NaYbS2 [R-3m]
functional: vdW-DF-cx
spin magnetic moment of Yb: 0.50 Bohr magnetons

KYbSiS4 [P21]
functional: LAK
spin magnetic moment of Yb: 0.76 Bohr magnetons

YbP [Fm-3m]
functional: PBE0
spin magnetic moment of Yb: 1.00 Bohr magnetons
measured: ordered moment 0.79 μB (for Yb)

Yb2CdS4 thiospinel
functional: vdW-DF2
spin magnetic moment of Yb: 0.49 Bohr magnetons

xenotime YbPO4
functional: revTPSS
spin magnetic moment of Yb: 0.87 Bohr magnetons

YbFe2O4 [R-3m]
functional: revPBE
spin magnetic moment of Yb: 0.47 Bohr magnetons
spin magnetic moment of Fe: 3.38 Bohr magnetons
spin magnetic moment of O: 0.17 Bohr magnetons

Ba2YbTaO6 [Fm-3m]
functional: PBE+D3
spin magnetic moment of Yb: 0.84 Bohr magnetons